DFT results

## Al4NPSb2 [R3m]
r²SCAN results
ΔHf: -0.24 eV atom⁻¹